- a free-standing (111) film of 5 cation layers cut from polar orthorhombic (Pca21) HfO2, polar axis c, with 4 H2O taken up on each face per 45 Å² cell: r²SCAN+rVV10 (remark: not checked against measurements) ΔE_bulk of the parent phase relative to the m-phase (P21/c) 44.8 meV per cation